formula, space group, case, method, remark, result
Ra2AsI, R-3m, -, HSE06, -, calculated widest gap in the density of states around E_F 1.945 eV; calculated highest occupied to lowest unoccupied eigenvalue gap 1.945 eV
Mg1 O2 Zn1, P2/m, "N at the O position (N(O)) (next to 4 Mg and 2 Zn), 1 out of 16", PBEsol, -, net magnetic moment of the simulation cell (spin only) 1 μB; largest on-site spin moment 0.409 μB
Ge1 O4 Si1, I4̄, -, RS-DDH, -, median optical transition energy E_med 16.60 eV
ramsdellite TiO2, Pnma, "Ir substituting for Ti, 1 in 8", LDA, -, net magnetic moment of the simulation cell (spin only) 0.997 μB; largest on-site spin moment 0.573 μB
Au2 Ga1 La1 Zn1, I4̄m2, -, r2SCAN, -, volume 21.0 Å³/atom
Si1 Ta1 V1, Pnma, -, HSE06, -, DOS near E_F (about ±0.4 eV) 0.292 states/eV per atom
Mn1 Ni5 Pd1 Pt1, P4/mmm, -, r2SCAN, -, unit-cell parameter a 3.713 Å; cell parameter along the c axis 7.088 Å; ρ 11.04 g/cm3; mean distance to the closest neighbouring atom 2.537 Å; average distance from Mn to its 12 nearest neighbors 2.547 Å
NiAl3, Pnma, -, HSE03+SOC, -, DOS near E_F (about ±0.4 eV) 0.243 states/eV per atom
Al1 Ga1 In1 N3, P6₃mc, -, HISS, -, calculated widest gap in the density of states around E_F 2.872 eV; calculated highest occupied to lowest unoccupied eigenvalue gap 2.872 eV
Al1 As2 Ga4 N3, P1, -, HSE06, -, ρ 5.551 g/cm3; mean distance to the closest neighbouring atom 2.049 Å; unit-cell parameter a 4.935 Å; b lattice parameter 5.962 Å; cell parameter along the c axis 6.059 Å; average distance from Al to its 2 nearest neighbors 1.939 Å
Se2 Sn1 Ta1, P6̄m2, -, rVV10, doubtful: it includes the strain energy of another functional's geometry, formation energy -0.55 eV per atom
Ca1 Ge2 In2, P3̄m1, "(112̄0) face, thickness t = 4.4 Å", r2SCAN, -, E_surf 0.71 J m⁻²
In1 Sn3, I4/mmm, "(100) face, thickness t = 4.7 Å", v2-sregTM, doubtful, E_vac − E_F 4.45 eV
Pb4Cd3SeTe6, C2/m, "Sn substituting for Pb (next to 2 Se and 4 Te), 12.5% Sn", PBEsol, -, unit-cell parameter a 14.47 Å; b lattice parameter 4.394 Å; cell parameter along the c axis 13.11 Å; mean dopant-site bond length (CN = 6) 3.094 Å; relative change in volume per atom -0.587 %
CoTi2Si2, P4/mbm, -, r2SCAN, -, calculated energy band gap 0.00 eV
Al1 Pt3 Sc2, R3̄m, "neutral Al-on-Pt antisite (Al(Pt)), 24-site supercell, all Δμ = 0 relative to the elemental phases", r2SCAN+rVV10, -, ΔE_f 0.63 eV